DFT results

* regular Si atom (as a self-trapping site) near the interface of HfO2/SiO2 on Si(110), 0.9 Å into the amorphous SiO2 from interface 2, the first interface of SiO2 with HfO2, at a site bonded to 4 O, Fermi level at the VBM of Si: HISS (remark: one site in one model; not checked against measurements) formation energy from the neutral site as built (charge 0) 0.00 eV